{"compound": "SiOCH, modeled as methylated amorphous SiO2 with 2.8 Si-CH3 and 1.4 OH per nm²", "system": "tricarbonyl(trimethylenemethane)ruthenium adsorbed on a full inhibitor layer of methanesulfonic acid (bound by MeSO3H + OH* → CH3SO3* + H2O; 0.7 per nm²), A = 1.45 nm² per cell", "method": "r2SCAN+rVV10", "remark": "not checked against measurements; one patch of a glass that a learned potential made; the slab may have a lower form", "molecular adsorption energy (negative if bound) [eV]": -0.48}